| Compound | Symmetry | Case | Functional | Remark | Result |
|---|---|---|---|---|---|
| TaNb3V4Al4 | Pmm2 | -0.5% biaxial strain in the (001) plane | r2SCAN+SOC | - | DOS within ~0.4 eV of E_F 0.798 states/eV per atom; E(ε) − E(0) 0.836 meV atom⁻¹; average in-plane normal stress (+ tensile, − compressive) -1.609 GPa |
| V3Fe5 | R32 | - | r2SCAN+rVV10 | doubtful | cell volume per atom 12.1 Å^3/atom |
| triclinic ordered Si₁.₇₅Ge₁.₂₅P₄ | P1 | - | PET-MAD-S 1.6 (machine-learned potential) | - | Voigt–Reuss–Hill shear modulus 34.09 GPa; Hill Young's modulus E_H 85.88 GPa; frequency of the highest optical mode at Γ in the computed cell 517.6 1/cm; mixing energy relative to Si₃P₄ and Ge₃P₄ in the P31c structure 0.883 meV atom⁻¹; VRH Poisson's ratio 0.260; polycrystalline longitudinal elastic wave velocity v_l 5.976 km s⁻¹ |
| hexagonal TaTiB₄ | P6/mmm | - | HSEsol+SOC | - | DOS within ~0.2 eV of E_F 0.193 states/eV per atom |
| monoclinic Cu₂Ge₃O₈ | C2/m | - | HSE06 | not the ground state; doubtful: two programs disagree under PBEsol | maximum atom-resolved spin moment 0.784 μ_B |
| Ag2SnSTe2 | P3m1 | - | PBEsol | - | elastic modulus C33 87.99 GPa; elastic modulus C44 29.78 GPa; VRH Poisson's ratio 0.369; polycrystalline longitudinal elastic wave velocity v_l 3.631 km s⁻¹; isotropic aggregate V_S 1.652 km s⁻¹; Debye temperature derived from elastic moduli 194.2 K |
| Rb2CaCl2I2 | I4/mmm | -1% biaxial strain in the (001) plane | HSE06+BSE | - | index of refraction at 589 nm (excitons included) 1.929 |
| tetragonal AsGaO₂S | P4mm | - | vdW-DF2 | - | wavenumber of the lowest-lying optical phonon at the Brillouin zone centre (negative if imaginary) -181.5 1/cm |
| InGaSSe | R3m | - | r2SCAN+D3(BJ) | - | wavenumber of the lowest-lying optical phonon at the Brillouin zone centre (negative if imaginary) 20.10 1/cm |
| tetragonal Pd₂GaSi | P4/mmm | - | r2SCAN | - | room-temperature resistivity 19.9 μΩ cm |
| monoclinic BiSbSTe₂ | P2/m | - | rVV10 | - | formation energy per atom -0.28 eV/atom |
| tetragonal MgSc₂Hf | P4/mmm | - | WC | - | DOS within ~0.2 eV of E_F 1.086 states/eV per atom; average band velocity magnitude at E_F 2.149 10⁵ m/s |